Q: What does DFT-r2SCAN give for CdGaInSe2Te2 (#5) (+2.4% uniaxial strain along [001]) (remark: without LO-TO splitting)?
A: The highest phonon wavenumber at q = 0 (without LO–TO splitting) is 237 cm^-1.

Q: What does optPBE-vdW give for K2Li2TeSe (Pmc21)?
A: The orientationally averaged effective hole mass (harmonic average) is 0.705 m_0 and the mixing enthalpy with respect to Pnma KLiTe and Pnma KLiSe is 13.40 meV per atom.

Q: What does DFT-r2SCAN give for As2CsMg2Na (#99) (remark: doubtful)?
A: The static dielectric constant ε0 is 11.9.

Task: estimate the BEEF-vdW result for PdRh2Zn3 (#123).
Answer: calculated band gap 0.00 eV